Computed values

Task: estimate the r²SCAN result for Sc4Ru7Si6 in Im-3m.
Answer: plasma frequency 2.19 eV, rms Fermi velocity 2.28 ×10⁵ m/s and resistivity times mean free path 26.2 ×10⁻¹⁶ Ω m²

Q: What does r²SCAN give for Ca2Pd5Zn5 in Pmmm?
A: The elastic constant (C11) is 206 GPa, the elastic constant (C12) is 77.3 GPa, the elastic constant (C13) is 85.1 GPa, the elastic constant (C22) is 144 GPa, the elastic constant (C23) is 63.3 GPa and the elastic constant (C33) is 141 GPa.

Q: What does r²SCAN give for MgPt5 in Cmmm?
A: The interband ε2 (0.5 eV) is 124, the interband ε2 (0.75 eV) is 83, the interband ε2 (1 eV) is 62, the interband ε2 (1.25 eV) is 48, the interband ε2 (1.5 eV) is 41 and the interband ε2 (2 eV) is 28.

Q: What does r²SCAN give for Ag5SeF4 in I4/m?
A: The wavelength (dip in reflectance) is 740 nm and the reflectance (dip in reflectance) is 11 %.